{"compound": "InCdAgSb2", "space_group": "Cmc2_1, #36", "system": "+2% (001) biaxial strain", "method": "PBE", "volume [Å³ per atom]": 26.8}
{"compound": "Heusler Fe2MnSi", "method": "WC", "density of states within about 0.2 eV of the Fermi level [states/eV per atom]": 1.004, "mean Fermi velocity [10⁵ m/s]": 1.297, "spin polarisation near the Fermi level [%]": 98.20, "largest spin moment on one atom [μB]": 2.341}
{"compound": "Ni2GeSi", "space_group": "Pmm2", "system": "+2.4% uniaxial strain along [100], other dimensions held", "method": "PET-OMat-S (machine-learned potential)", "energy relative to the unstrained cell [meV/atom]": 3.435, "uniaxial stress, positive in tension [GPa]": 3.620}
{"compound": "NbTa6C7", "space_group": "Immm, #71", "method": "PBEsol", "volume [Å³ per atom]": 10.9}
{"compound": "GaTe (gallium monotelluride)", "system": "two-dimensional (2D) nanosheet, both in-plane lattice constants changed by +1.5%", "method": "PBEsol", "calculated band gap [eV]": 1.43}
{"compound": "Cu4Ni", "space_group": "R-3m, #166", "system": "-1.2% [0001] uniaxial strain", "method": "PBEsol", "density of states within about 0.2 eV of the Fermi level [states/eV per atom]": 0.473, "energy relative to the unstrained cell [meV/atom]": 1.789}
{"compound": "CsNiCl3 (caesium nickel chloride)", "space_group": "P6_3/mmc, #194", "method": "r2SCAN", "remark": "doubtful: it includes the strain energy of another functional's geometry", "formation energy [eV per atom]": -1.60}
{"compound": "Pt3Ir3Ti2B2", "space_group": "P4mm, #99", "method": "r2SCAN", "volume [Å³ per atom]": 14.5}
{"compound": "GeSiO4", "space_group": "Cmmm", "method": "TPSS", "calculated smallest direct gap [eV]": 2.876}
{"compound": "Cs2SeBr6 (cesium hexabromoselenate(IV))", "space_group": "Fm-3m, #225", "method": "PBEsol", "formation energy [eV per atom]": -1.14}
{"compound": "Al4AsP3", "space_group": "P-43m, #215", "system": "+1.5% (111) biaxial strain", "method": "PBEsol", "lowest optical phonon at the zone centre (negative if imaginary) [cm⁻¹]": 116.8}
{"compound": "Pb5HfC3Ge3", "space_group": "P3m1, #156", "method": "PBE", "density of states within about 0.4 eV of the Fermi level [states/eV per atom]": 0.479}